According to r²SCAN, Zr3In2 [#166] has an average volume per atom of 22.5 A^3/atom. According to PET-MAD-S 1.6+D3(BJ) (machine-learned potential), ruthenium tetroxide [#15] (+2% biaxial strain in the (001) plane, other dimensions held) has an E(ε) − E(0) of 1.239 meV/atom and a mean in-plane normal stress in the tension-positive convention of 0.603 GPa.